DFT results

Q: What does PBEsol+DMFT at 600 K with a fixed double counting, paramagnetic give for SnNi3Cu2S6 [P1] (double counting: fixed, kelvin: 600)?
A: The paramagnet's largest lasting local moment along one axis by DMFT is 0.4 μB and the largest instantaneous local moment along one axis by DMFT is 1.12 μB.

Task: estimate the DFT (PBEsol) result for CoMgH7 [C2/c].
Answer: density 1.97 g/cm³